Computed values

HSE06 run on w-aluminum nitride, Cr_{Al} center, charge -1, spin 2, about C3v symmetry, nucleus: N with 4 Al at 1.87 to 1.90 Å, 4.8 Å from the atom with the most spin, mean of 6 alike finished: ¹⁴N isotropic hyperfine coupling constant = 0.41 MHz, ¹⁴N dipolar HFCC A_dip (A∥ = A_iso + 2A_dip) = 0.08 MHz, ¹⁴N quadrupole coupling constant e²qQ/h = -0.32 MHz, quadrupolar asymmetry parameter η_Q = 0.13, ∫(ρ↑ − ρ↓) dV over the atom's Voronoi cell = 0.003 electrons, p-projected spin magnetization within the atom's PAW sphere = 0.002 electrons
r²SCAN on HSE06 geometries run on wurtzite GaN in P63mc, Fe on Ga's site next to Sn on Ga's site, charge +1, spin 5/2, about Cs symmetry, nucleus: N with 2 Ga at 1.96 Å, 1 Fe at 1.99 Å and 1 Sn at 2.04 Å, 1.99 Å from the atom with the most spin (remark: in a test radical the isotropic part was over 25% off the all-electron value) finished: ¹⁴N isotropic hyperfine coupling constant = 6.52 MHz, ¹⁴N dipolar HFCC A_dip (A∥ = A_iso + 2A_dip) = 1.02 MHz
DD-PBE0 on HSE06 geometries run on h-BN in P63/mmc, B on N's site next to C on N's site, at the measured lattice, charge 0, spin 1/2, about C1 symmetry, nucleus: N with 3 B at 1.47 to 1.48 Å, 2.76 Å from the atom with the most spin finished: ¹⁴N isotropic hyperfine coupling constant = 2.13 MHz, ¹⁴N dipolar HFCC A_dip (A∥ = A_iso + 2A_dip) = 1.11 MHz, ∫(ρ↑ − ρ↓) dV over the atom's Voronoi cell = 0.018 electrons